Computed values

rhombohedral Sn2AsPS6 in R3
functional: rVV10
me*: 0.41 m_e

AgCdScSe3 in Cm
functional: PBEsol
me*: 0.25 m_e

tetragonal MgAg2SiS4 in I-4
functional: EV93
me*: 0.29 m_e

Cu2ZnSiS3Se in Cm
functional: PBEsol
me*: 0.17 m_e

Mg2SnSiN4 in I-42m
functional: mTASK
me*: 0.27 m_e

BaMg3C4N8 in R-3m
functional: r2SCAN
remark: doubtful
me*: 0.54 m_e

trigonal strontium calcium oxide (Sr2CaO3) in P-3m1
functional: r2SCAN
me*: 0.53 m_e

rhombohedral Pb2TeBr2 in R-3m
functional: LDA
me*: 0.20 m_e

rhombohedral ordered MgSe0.5Te0.5 in R-3m
functional: MN12-L
me*: 0.30 m_e

YAsO2F2 in P-4m2
functional: PBEsol
me*: 0.65 m_e

monoclinic Li2SiO3 in Cc
functional: LDA
me*: 0.56 m_e

monoclinic tin platinum selenide (SnPt2Se6) in C2/m
functional: r2SCAN+rVV10
me*: 0.42 m_e